We ran r2SCAN on Vac_Ni⁰ in Ru3CoNi2Al6 [I4/mmm, #139] (24-atom simulation cell) and found that its D(E) averaged from about 0.4 eV below to about 0.4 eV above EF is 0.260 states/eV per atom.